With r2SCAN meta-GGA, we obtain for a (100) slab of tetragonal Y2RuPt (No. 123) (top layer half a plane of RuPt, then 2 Y) a direction-averaged surface stress (tensile positive) of 0.6 N/m.

Calculations on the (110) surface of A15 V3Sb (Pm-3n) (ending in half a plane of Sb over V) with r2SCAN meta-GGA yield a direction-averaged surface stress (tensile positive) of 3.7 N/m.

With r2SCAN meta-GGA, we obtain for the (01-12) surface of Hf2ZrN2 (R-3m) (ending in Hf over N) a direction-averaged surface stress (tensile positive) of 2.0 N/m.

Calculations on a (110) slab of L12 NaPb3 (top layer half a plane of Pb, then NaPb) with r2SCAN meta-GGA yield a direction-averaged surface stress (tensile positive) of 0.4 N/m.

Calculations on a (100) slab of triclinic WMoO4 (No. 2) (top layer half a plane of Mo, then O) with r2SCAN meta-GGA yield a direction-averaged surface stress (tensile positive) of -2.6 N/m.

Calculations on the (101) surface of Ba2Nb5O9 (P4/mmm) (ending in half a plane of NbO over BaNbO) with r2SCAN meta-GGA yield a direction-averaged surface stress (tensile positive) of 1.7 N/m.

Calculations on a (100) slab of orthorhombic AgZnPS4 (No. 33) (top layer 2 S, then Zn) with r2SCAN meta-GGA yield a direction-averaged surface stress (tensile positive) of 0.2 N/m.

Calculations on a (210) slab of tetragonal La2IrO5 (No. 87) (top layer LaO, then IrO3) with r2SCAN meta-GGA yield a direction-averaged surface stress (tensile positive) of 0.6 N/m.

Calculations on a (001) slab of brezinaite (Cr3S4) (top layer half a plane of Cr, then S) with r2SCAN meta-GGA yield a direction-averaged surface stress (tensile positive) of -0.1 N/m.

With r2SCAN+rVV10, we obtain for the (110) surface of DySb (Fm-3m) (ending in half a plane of DySb over DySb) a direction-averaged surface stress (tensile positive) of 0.6 N/m.

Calculations on a (10-10) slab of trigonal AgZnScF6 (No. 163) (top layer half a plane of Ag2F4, then ZnSc) with r2SCAN meta-GGA yield a direction-averaged surface stress (tensile positive) of 0.1 N/m.

Calculations on a (110) slab of A15 Ti3Au (top layer half a plane of Au, then Ti) with r2SCAN meta-GGA yield a direction-averaged surface stress (tensile positive) of 1.9 N/m.

With r2SCAN meta-GGA, we obtain for a (20-1) slab of monoclinic TaSb2 (No. 12) (top layer Sb, then Sb and Ta) a direction-averaged surface stress (tensile positive) of 1.6 N/m.

With r2SCAN meta-GGA, we obtain for a (101) slab of tetragonal Sc2MgTi (No. 123) (top layer half a plane of Ti, then Sc) a direction-averaged surface stress (tensile positive) of 0.8 N/m.

With r2SCAN meta-GGA, we obtain for a (001) slab of tetragonal MgCdS2 (No. 115) (top layer half a plane of Cd, then S) a direction-averaged surface stress (tensile positive) of -0.3 N/m.

With r2SCAN meta-GGA, we obtain for a (111) slab of cubic Ti2Co6B (No. 225) (top layer TiCo3, then B) a direction-averaged surface stress (tensile positive) of 1.4 N/m.

Calculations on the (001) surface of KRh2P2 (I4/mmm) (ending in half a plane of K over P) with r2SCAN meta-GGA yield a direction-averaged surface stress (tensile positive) of 0.1 N/m.

With r2SCAN meta-GGA, we obtain for the (115) surface of V6O13 (Fmmm) (ending in 5 O over V) a direction-averaged surface stress (tensile positive) of 0.3 N/m.

Calculations on the (001) surface of Sc2Fe (I4/mmm) (ending in Sc over Fe) with r2SCAN meta-GGA yield a direction-averaged surface stress (tensile positive) of 1.4 N/m.

With r2SCAN meta-GGA, we obtain for the (101) surface of Li2La2Ti3O10 (I4/mmm) (ending in half a plane of O over La) a direction-averaged surface stress (tensile positive) of 1.0 N/m.

With r2SCAN meta-GGA, we obtain for a (100) slab of orthorhombic ZrRhSi (No. 62) (top layer Zr, then Rh) a direction-averaged surface stress (tensile positive) of -0.9 N/m.

Calculations on a (110) slab of triclinic YAg2CuF8 (No. 2) (top layer F, then F and 2 F) with r2SCAN meta-GGA yield a direction-averaged surface stress (tensile positive) of 0.7 N/m.

Calculations on a (101) slab of tetragonal Ba2NbO4 (No. 139) (top layer half a plane of O, then Ba) with r2SCAN meta-GGA yield a direction-averaged surface stress (tensile positive) of 1.2 N/m.

Calculations on the (10-12) surface of Pb5(PO4)3Cl (P63/m) (ending in O (out of Pb2O) over O (out of Pb2O2), O, half a plane of Pb2P2O2, Pb2O (out of Pb2O2), 2 Pb (out of Pb2O) and O) with r2SCAN meta-GGA yield a direction-averaged surface stress (tensile positive) of 0.3 N/m.